DFT results

* Mn2FeGa, (110) film, about 8 Å thick: GGA-PBEsol (remark: doubtful) DOS within ~0.2 eV of E$_F$ 0.961 states/eV per atom, spin polarization around the Fermi energy 29.61 %, largest atomic spin magnetic moment 3.082 μB
* L12 VRh$_3$, (111)-oriented surface, 4.3 Å thick film: r2SCAN+D3(BJ) DOS within ~0.2 eV of E$_F$ 1.303 states/eV per atom
* Sc$_3$RhCo$_2$Ge$_3$ (space group Amm2, No. 38): HSE06 hybrid DFT DOS within ~0.2 eV of E$_F$ 0.244 states/eV per atom
* Ta$_2$W$_3$ (space group R$\bar{3}$m, No. 166), (10$\bar{1}$1)-oriented surface, 15.0 Å thick film: HSE06 hybrid DFT DOS within ~0.2 eV of E$_F$ 0.472 states/eV per atom